Simulation summary

| compound | case | functional | remark | result |
|---|---|---|---|---|
| clean (0001) facet of Ru | reaction RuO4 → RuO3* + O* at a full inhibitor layer of trimethoxy(propyl)silane (bound by Si(nPr)(OMe)3 → SiC6H15O3* + ½ H2; 1.9 per nm²), 1.57 nm² cell, gas at 10 Pa | transition-state theory on r²SCAN+rVV10 | not checked against measurements; a structure isn't fully relaxed; from a constrained structure, not a true saddle; with estimated vibrations | log10 of the net rate per site in s⁻¹, ignoring competing reactions (150 °C) 4.3; log10 of the net rate per site in s⁻¹, ignoring competing reactions (250 °C) 4.3; log10 of the net rate per site in s⁻¹, ignoring competing reactions (350 °C) 4.2 |
| a-Si3N4 slab terminated by NH2 (4.3 nm⁻²) and NH (4.3 nm⁻²) | reaction [C5H7O2]* + Ru(C6H6)(chd) → [C5H7O2]Ru(C6H6)* + chd (Ru(C6H6)(chd) = (benzene)(1,3-cyclohexadiene)ruthenium) at a full inhibitor layer of acetylacetone (enol) (bound by Hacac + NH2* → C5H7O2* + NH3; 3.4 per nm²), 1.16 nm² cell, gas at 10 Pa | transition-state theory on rev-vdW-DF2//r²SCAN+rVV10 | not checked against measurements; from a constrained structure, not a true saddle; its edge-sharing tetrahedra may be unusually reactive; one patch of a glass that a learned potential made; the products lie above the transition state; the slab has a lower form; with estimated vibrations | log10 of the net rate per site in s⁻¹, ignoring competing reactions (150 °C) -30.6; log10 of the net rate per site in s⁻¹, ignoring competing reactions (250 °C) -24.4; log10 of the net rate per site in s⁻¹, ignoring competing reactions (350 °C) -20.2 |
| model SiOCH: methylated a-SiO2, 2.8 Si-CH3 nm⁻², 1.4 OH nm⁻² | reaction [C4H12NSi]* + RuCpEt(CO)2 → [C4H12NSi]Ru(C5H5)Et(CO)* + CO (RuCpEt(CO)2 = dicarbonyl(cyclopentadienyl)(ethyl)ruthenium) at a full inhibitor layer of bis(dimethylamino)dimethylsilane (bound by SiMe2(NMe2)2 + H* → SiC4H12N* + C2H7N; 0.7 per nm²), 1.45 nm² cell, gas at 10 Pa | transition-state theory on ωB97M-V//r²SCAN+rVV10 | not checked against measurements; from a constrained structure, not a true saddle; one patch of a glass that a learned potential made; the slab may have a lower form; with estimated vibrations | log10 of the net rate per site in s⁻¹, ignoring competing reactions (150 °C) -22.2; log10 of the net rate per site in s⁻¹, ignoring competing reactions (250 °C) -18.2; log10 of the net rate per site in s⁻¹, ignoring competing reactions (350 °C) -15.6 |
| clean (110) facet of W | reaction SiH2(NEt2)2 → SiH(NEt2)2* + H* (SiH2(NEt2)2 = bis(diethylamino)silane) at a full inhibitor layer of aniline (bound by aniline → C6H6N* + ½ H2; 2.0 per nm²), 1.48 nm² cell, gas at 10 Pa | transition-state theory on r²SCAN+rVV10 | not checked against measurements; assumes that the H is carried off; from a constrained structure, not a true saddle; with estimated vibrations | log10 of the net rate per site in s⁻¹, ignoring competing reactions (150 °C) 4.3; log10 of the net rate per site in s⁻¹, ignoring competing reactions (250 °C) 4.2; log10 of the net rate per site in s⁻¹, ignoring competing reactions (350 °C) 4.2 |
| amorphous HfO2 with 6.7 OH per nm² | reaction MoCl5 → MoCl4* + Cl*, 1.19 nm² cell, gas at 10 Pa | transition-state theory on rev-vdW-DF2//r²SCAN+rVV10 | this method missed its lab check on sticking probabilities; includes a rearrangement of the surface; one patch of a glass that a learned potential made; other bonds change too | log10 of the net rate per site in s⁻¹, ignoring competing reactions (150 °C) 4.2; log10 of the net rate per site in s⁻¹, ignoring competing reactions (250 °C) 4.1; log10 of the net rate per site in s⁻¹, ignoring competing reactions (350 °C) 4.1; log10 of the net rate per site in s⁻¹, ignoring competing reactions (450 °C) 3.9 |
| a-Al2O3 slab with 7.2 surface OH per nm² | reaction O-H* + MoO2Cl2 → O-MoO2Cl* + HCl at a full inhibitor layer of ethanol (bound by EtOH + OH* → C2H5O* + H2O; 5.4 per nm²), 1.11 nm² cell, gas at 10 Pa | transition-state theory on ωB97M-V//r²SCAN+rVV10 | not checked against measurements; one patch of a glass that a learned potential made; the slab has a lower form; with estimated vibrations | log10 of the net rate per site in s⁻¹, ignoring competing reactions (250 °C) 3.1; log10 of the net rate per site in s⁻¹, ignoring competing reactions (400 °C) 2.1; log10 of the net rate per site in s⁻¹, ignoring competing reactions (550 °C) 1.6 |
| bare TiN(100) surface | reaction Ru(chd)(CO)3 → Ru(chd)(CO)2* + CO* (Ru(chd)(CO)3 = tricarbonyl(1,3-cyclohexadiene)ruthenium) at a full inhibitor layer of butanethiol (bound by BuSH → C4H9S* + ½ H2; 5.6 per nm²), less one molecule per cell,, 1.78 nm² cell, gas at 10 Pa | transition-state theory on optB88-vdW//r²SCAN+rVV10 | not checked against measurements; an upper limit; from a constrained structure, not a true saddle; the final products' energy is unknown; the inhibitors move aside, over an unknown barrier; the reference layer relaxed to a lower form; the true top may be higher; with estimated vibrations | log10 of the net rate per site in s⁻¹, ignoring competing reactions (150 °C) -25.5; log10 of the net rate per site in s⁻¹, ignoring competing reactions (250 °C) -21.2; log10 of the net rate per site in s⁻¹, ignoring competing reactions (350 °C) -18.2 |
| clean (110) facet of Mo | reaction SiMe3(NHSiMe3) → C6H18NSi2* + H* (by C-H scission; SiMe3(NHSiMe3) = hexamethyldisilazane), 1.12 nm² cell, gas at 10 Pa | transition-state theory on rev-vdW-DF2//r²SCAN+rVV10 | this method missed its lab check on sticking probabilities; assumes that the H is carried off; with estimated vibrations | log10 of the net rate per site in s⁻¹, ignoring competing reactions (150 °C) 3.9; log10 of the net rate per site in s⁻¹, ignoring competing reactions (250 °C) 3.0; log10 of the net rate per site in s⁻¹, ignoring competing reactions (350 °C) 2.2; log10 of the net rate per site in s⁻¹, ignoring competing reactions (450 °C) 1.7 |